tetragonal LaAlSi (space group I4̄m2) was studied in r2SCAN meta-GGA, where its net spin moment equals 0.00 Bohr magnetons per atom.

BaSi2S5 (space group I-42d) was studied in r2SCAN meta-GGA, where its net spin moment equals 0.00 Bohr magnetons per atom.

Within r2SCAN0, orthorhombic ordered Na₀.₅Li₀.₅BF₄ (space group Amm2) is found to have a net spin moment of 0.00 Bohr magnetons per atom.

rhombohedral Ba₄Co₂Ga₂O₁₁ (space group R3̄m) was studied in r2SCAN+U, where its net spin moment equals 0.00 Bohr magnetons per atom.

orthorhombic ZrTi₂B₂C (space group Cmmm) was studied in r2SCAN meta-GGA, where its net spin moment equals 0.00 Bohr magnetons per atom.

Within r2SCAN meta-GGA, rhombohedral MgCu₂Be₃ (space group R3m) is found to have a net spin moment of 0.00 Bohr magnetons per atom.

tetragonal NaAgSe (space group P4/nmm) was studied in HSEsol, where its net spin moment equals 0.00 Bohr magnetons per atom.

trigonal Na₂GeTeO₆ (space group P3̄1c) was studied in HSE06 hybrid DFT, where its net spin moment equals 0.00 Bohr magnetons per atom.

monoclinic BaThBr₆ (space group C2/c) was studied in r2SCAN+rVV10, where its net spin moment equals 0.00 Bohr magnetons per atom.

Within r2SCAN+U, cubic CoMnO₂ (space group Fd3̄m) is found to have a net spin moment of 0.00 Bohr magnetons per atom.

β-PbO (space group Pbcm) was studied in rev-vdW-DF2, where its net spin moment equals 0.00 Bohr magnetons per atom.

Within r2SCAN meta-GGA, rhombohedral La₂Rh₃Zn₁₄ (space group R3̄m) is found to have a net spin moment of 0.00 Bohr magnetons per atom.

Na2FeO3 (space group Cmc21) was studied in r2SCAN+U, where its net spin moment equals 0.00 Bohr magnetons per atom.

Within r2SCAN meta-GGA, tetragonal Eu₂H₂ICl (space group P4mm) is found to have a net spin moment of 2.33 Bohr magnetons per atom.

Within r2SCAN meta-GGA, cubic Cs₂YMn(CN)₆ (space group Fm3̄m) is found to have a net spin moment of 0.00 Bohr magnetons per atom.

hexagonal CaTl₂P₂ (space group P6₃/mmc) was studied in r2SCAN meta-GGA, where its net spin moment equals 0.00 Bohr magnetons per atom.

cubic LiCu₃HfSe₄ (space group P4̄3m) was studied in HSE06 hybrid DFT, where its net spin moment equals 0.00 Bohr magnetons per atom.

YNi2ZnAl6 (space group P6/mmm) was studied in r2SCAN meta-GGA, where its net spin moment equals 0.00 Bohr magnetons per atom.

MgCr2HfN4 (space group P2/m) was studied in HSE06 hybrid DFT, where its net spin moment equals 0.00 Bohr magnetons per atom.

Within r2SCAN meta-GGA, Sr2MgMn2As2O2 (space group I4/mmm) is found to have a net spin moment of 0.00 Bohr magnetons per atom.

Within r2SCAN meta-GGA, tetragonal UMn₄P₂ (space group P4₂/mnm) is found to have a net spin moment of 0.00 Bohr magnetons per atom.

Within r2SCAN+rVV10, LiBaF3 (space group Pm-3m) is found to have a net spin moment of 0.00 Bohr magnetons per atom.

Within r2SCAN+rVV10, rhombohedral KTe₄ (space group R3̄) is found to have a net spin moment of 0.00 Bohr magnetons per atom.

SrPtSb (space group P-6m2) was studied in r2SCAN meta-GGA, where its net spin moment equals 0.00 Bohr magnetons per atom.

Within r2SCAN+D4, orthorhombic C₆H₄NBr₂Cl (space group Pnma) is found to have a net spin moment of 0.00 Bohr magnetons per atom.

tetragonal FeNiBeSi (space group P4/nmm) was studied in GGA-PBE, where its net spin moment equals 0.00 Bohr magnetons per atom.

Within r2SCAN meta-GGA, orthorhombic Cs₃PaO₄ (space group Pmm2) is found to have a net spin moment of 0.00 Bohr magnetons per atom.

tetragonal Li₂CaHfO₄ (space group I4̄m2) was studied in r2SCAN meta-GGA, where its net spin moment equals 0.00 Bohr magnetons per atom.

tetragonal GdZnSi (space group I4₁md) was studied in r2SCAN meta-GGA, where its net spin moment equals 0.00 Bohr magnetons per atom.

monoclinic Rb₃Fe₂O₆ (space group Pm) was studied in r2SCAN+U, where its net spin moment equals 0.09 Bohr magnetons per atom.

orthorhombic SrI₂ (space group Pnma) was studied in r2SCAN meta-GGA, where its net spin moment equals 0.00 Bohr magnetons per atom.

orthorhombic AlPO₄ (space group Imm2) was studied in GGA-PBE, where its net spin moment equals 0.00 Bohr magnetons per atom.